DFT results

formula	space group	method	result
Li4MnCr3O8	C2/m	r2SCAN+U	nearest neighbours (Mn–O) 1.95 Å; nearest neighbours (Cr–O) 1.99 Å; nearest neighbours (Li–O) 2.04 Å
Pd8SbSe2	C2/m	r2SCAN	states at the Fermi level 0.44 per eV per atom
Rb2KSnF6	R-3m	r2SCAN	mean Bader charge (Rb) 0.91 e; mean Bader charge (K) 0.89 e; mean Bader charge (Sn) 2.22 e; mean Bader charge (F) -0.82 e
PHF2	P212121	r2SCAN+rVV10	field gradient Vzz (P) -19.8 ×10²¹ V/m²; field gradient's asymmetry (P) 0.43; field gradient Vzz (H) 1.55 ×10²¹ V/m²; field gradient's asymmetry (H) 0.03; quadrupole coupling size (H) 0.107 MHz; highest NQR line (H) 0.081 MHz
Nb3IrPt2	P4/mmm	r2SCAN	permittivity at 633 nm (ε1) -3.0; permittivity at 633 nm (ε2) 33
Sc6Rh2Zn	Immm	r2SCAN	absorption of a small sphere in water (400 to 700 nm) 19 μm²/μm³; absorption of a small sphere in water (700 to 1350 nm) 5.2 μm²/μm³
C18H26Cl2N2	P-1	r2SCAN+rVV10	electrons per atom (filled shells, Cl 3p) 5.7; band centre from the valence band top (filled shells, Cl 3p) -0.32 eV
Mn2PtS6	C2/m	r2SCAN+rVV10	nearest neighbours (Mn–S) 2.34 Å; nearest neighbours (Pt–S) 2.37 Å